According to r2SCAN+rVV10, Li2Zn(CO3)2 (R-3) has a mean atomic volume of 8.9 Å³/atom. According to r2SCAN+U, F6 In1 Mo1 (R-3, #148) (remark: the magnetic order is undecided) has a maximum on-site magnetic moment of 1.77 μ_B, a saturation magnetization of 0.30 T and an energy of the lowest non-ferromagnetic order relative to the ferromagnetic state of 0.0 meV per magnetic atom. According to r²SCAN, Re2FeB2 (Immm) (no spin) has a ρ of 15.21 g/cm³, an E<sub>coh</sub> per atom of 6.60 eV atom⁻¹ and a Fermi-level density of states of 0.685 per eV per atom. At the r2SCAN+rVV10 level, K3Ag3As2 (R-3m) shows a compression modulus of 29 GPa. At the r2SCANh level, defect chalcopyrite CdGa2S4 (I-4) shows a calculated E<sub>g</sub> of 3.36 eV. Measurements on it find a band gap of 3.44 eV (single crystal, photoelectric measurements). At the r²SCAN level, As2 S11 Si4 (C2, #5) shows a high-frequency dielectric constant ε<sub>∞</sub> (r2SCAN) of 2.89. According to r2SCAN+rVV10, Au1 In1 S2 (R-3m, #166) has a formation energy per atom of -0.51 eV atom⁻¹. At the r²SCAN level, Mn3 O6 Sr1 (R3, #146) (remark: the magnetic order is undecided) shows a net magnetic moment μ of 0.10 μ_B/atom. According to r2SCAN+rVV10, Cs1 P1 (P2<sub>1</sub>2<sub>1</sub>2<sub>1</sub>, #19) has a ρ of 4.00 g/cm³, a decomposition energy ΔE<sub>d</sub> (compound minus competing phases) of 14 meV/atom and an E<sub>coh</sub> per atom of 2.74 eV atom⁻¹. According to PBE, Bi1 K1 Mn2 O6 (Ima2, #46) has a formation energy per atom of -1.43 eV atom⁻¹. According to HSE06, δ-ammonium bromide has a calculated E<sub>g</sub> of 5.50 eV. At the r²SCAN level, Ca2 Ir2 Pd1 Si1 (C2/m, #12) shows a net magnetic moment μ of 0.00 μ_B/atom. At the PBE level, Ni3 Rb2 S4 (Fmmm, #69) shows a formation energy per atom of -0.74 eV atom⁻¹. According to r²SCAN, Gd2 H1 Si2 Zn1 (P4/mbm, #127) has a ρ of 7.03 g/cm³, an E<sub>coh</sub> per atom of 4.13 eV atom⁻¹ and a Fermi-level density of states of 0.175 per eV per atom. At the r²SCAN level, Al2 Ba2 Co2 F3 (P4/nmm, #129) (spin-restricted) shows a compression modulus of 72 GPa. According to r²SCAN, Li<sub>2</sub>BeF<sub>4</sub> (dilithium tetrafluoroberyllate) (Cm, #8) has a ρ of 2.64 g/cm³, a decomposition energy ΔE<sub>d</sub> (compound minus competing phases) of 40 meV/atom and an E<sub>coh</sub> per atom of 4.79 eV atom⁻¹.